According to DD-RSH-CAM, an Ag interstitial defect (Ag(i)) in cubic yttrium sesquioxide has a shortest Ag–O bond length, q = +3 of 2.20 Å, a shortest Ag–O bond length, q = +2 of 2.20 Å and a shortest Ag–O bond length, q = +1 of 2.37 Å.

At the DD-RSH-CAM level, Ag on Ti's site in rutile TiO2 (P42/mnm) shows a shortest Ag–O bond length, q = -2 of 2.10 Å, a magnitude of the Ag displacement from its lattice site for defect charge -2 of 0.00 Å, a shortest Ag–O bond length, q = -3 of 2.21 Å and a magnitude of the Ag displacement from its lattice site for defect charge -3 of 0.00 Å.